Calculated properties

| compound | space group | system | functional | remark | result |
|---|---|---|---|---|---|
| cubic InMn<sub>4</sub>Nb | F-43m | neutral vacancy on the In sublattice, 24-atom cell | r2SCAN meta-GGA | - | electronic density of states near the Fermi level (within about 0.4 eV) 0.591 states/eV per atom; DOS spin polarization near E<sub>F</sub> -18.77 %; maximum local spin moment 3.818 Bohr magnetons |
| triclinic Cu<sub>2</sub>BaSb<sub>2</sub>Se<sub>6</sub> | P-1 | neutral vacancy on the Cu sublattice, 33-atom cell | r2SCAN meta-GGA | - | calculated largest spacing between adjacent energy levels near the Fermi level 0.696 eV; calculated energy separation between the highest filled and lowest empty states 0.000 eV |
| rhombohedral In<sub>5</sub>N<sub>3</sub>P<sub>2</sub>(11-20) surface | R3m | 5.6 Å film | DFT-LDA | - | ionization potential (IP) 5.26 eV |
| trigonal BiInAuAgSn | P3m1 | - | r2SCAN+D3(BJ)-ATM | - | atomic volume 28.2 A^3/atom |
| V11Mo | Immm | - | DFT (PBEsol) | - | elastic Debye temperature θ<sub>D</sub> 365.2 K |
| rhombohedral AlAg<sub>6</sub> | R-3 | - | MACE-MPA-0 (machine-learned potential) | - | Voigt–Reuss–Hill shear modulus 21.21 GPa; Young's modulus (Voigt–Reuss–Hill average) 58.56 GPa; stiffness matrix element C11 121.2 GPa; stiffness matrix element C12 66.44 GPa; stiffness matrix element C13 56.31 GPa; stiffness matrix element C33 136.1 GPa |
| In2SeS | Pmn21 | (110) surface, 7.6 Å film | HSE06 hybrid DFT | - | calculated E<sub>gap</sub> 1.45 eV |
| WFe4Zn | F-43m | neutral Fe vacancy, 24-atom cell | DFT (PBEsol) | - | electronic density of states near the Fermi level (within about 0.4 eV) 0.958 states/eV per atom; DOS spin polarization near E<sub>F</sub> -7.11 %; M<sub>tot</sub> per cell 19.24 Bohr magnetons; maximum local spin moment 1.508 Bohr magnetons |
| rhombohedral VCu<sub>3</sub>S<sub>3</sub>Se | R3m | Cl incorporated on the S sublattice, 1 in 12 | DFT (PBEsol) | - | M<sub>tot</sub> per cell 1 Bohr magnetons; maximum local spin moment 0.790 Bohr magnetons |
| orthorhombic ZnAuCaSr(010) surface | Amm2 | 6.5 Å film | r2SCAN meta-GGA | - | electronic density of states near the Fermi level (within about 0.2 eV) 0.739 states/eV per atom |
| tetragonal CoScC<sub>2</sub>(100) surface | P4/nmm | 5.0 Å film | HSE06 hybrid DFT | - | work function φ 3.85 eV |
| hexagonal InNb<sub>4</sub>C<sub>2</sub>P(11-20) surface | P-6m2 | 8.0 Å film | r2SCAN meta-GGA | - | work function φ 3.78 eV |
| trigonal In<sub>3</sub>Pt<sub>2</sub> | P-3m1 | Hg incorporated on the In sublattice (11-fold site), 1 in 18 | MS-PBEl | - | electronic density of states near the Fermi level (within about 0.4 eV) 0.241 states/eV per atom |
| Ta2Nb5 | R-3m | - | MACE-MPA-0 (machine-learned potential) | without LO-TO splitting | highest optical phonon frequency at Γ 209 1/cm |
| stannite ZnCu<sub>2</sub>GeS<sub>4</sub> | - | Ag incorporated on the Ge sublattice, 1 in 4 | HSE06 hybrid DFT | doubtful: it includes the strain energy of another functional's geometry | substitution energy 3.64 eV |
| Cs2Li3Br5 | C2/m | - | GLLB-SC | - | calculated E<sub>g</sub>^dir 8.069 eV |